* K2LiNp3S8 (P1): r²SCAN+rVV10 computed electronic band gap 0.59 eV
* Np2NaCs3Se6 (C2/m): r²SCAN+rVV10 computed electronic band gap 1.17 eV